indium(II) sulfide [I4/mmm]; HSE06; calculated least direct gap 1.73 eV; vs measured: InS (β, orthorhombic): smallest direct gap = 2.58 eV
α-Ta5Si3 [I4/mcm]; r2SCAN+rVV10; net magnetic moment 0.00 μB/atom
MoCsAsO₆ [Pnma]; HSE06; calculated least direct gap 3.50 eV
SnYGe [Cmcm]; r²SCAN; density 6.49 g/cm³; energy above competing phases -12 meV/atom; cohesive energy 4.42 eV/atom; states at Fermi level 0.39 per eV per atom
cubic AgRb₂SbCl₆; r2SCAN+rVV10; density 3.48 g/cm³; cohesive energy 3.07 eV/atom
PbBe₄As₃ [P4/mmm]; r²SCAN; density 5.79 g/cm³; cohesive energy 3.38 eV/atom; states at Fermi level 0.20 per eV per atom
Zn4GaPS4 [I-4]; HSE06; calculated band gap 2.80 eV
TiBa₂GeO₆ [Fm3̄m]; r²SCAN; calculated band gap 3.03 eV
Tl₂P₂S₆ [Immm]; G₀W₀@r2SCAN (with r2SCAN's spin-orbit coupling added); calculated least direct gap by G0W0 with spin-orbit coupling 3.01 eV; calculated excess of the least direct gap over the band gap by G0W0 with spin-orbit coupling 0.00 eV
CoNbB₂ [Pnma]; a learned potential, quasi-harmonic to first order, on a structure that the potential relaxed and DFT didn't; mean linear thermal expansion at 300 K by a learned potential 6.0 10⁻⁶/K; mean linear thermal expansion from 300 to 1000 K by a learned potential 7.4 10⁻⁶/K; mean Grüneisen parameter at 300 K by a learned potential 1.60; thermal pressure coefficient at 300 K by a learned potential 4.98 MPa/K; thermal expansion along a at 300 K by a learned potential 5.8 10⁻⁶/K; thermal expansion along b at 300 K by a learned potential 5.9 10⁻⁶/K
zinc blende aluminium arsenide [F4̄3m]; r2SCAN+rVV10; net magnetic moment 0.00 μB/atom
CuAlBr4 [P-42c]; r2SCAN+rVV10; density-of-states mass of the electrons 0.33 mₑ; electron mass in the lightest direction 0.32 mₑ; electron mass in the heaviest direction 0.34 mₑ; electrons' distance to the next band at their edge 1.27 eV; density-of-states mass of the holes 3.83 mₑ; hole mass in the lightest direction 3.37 mₑ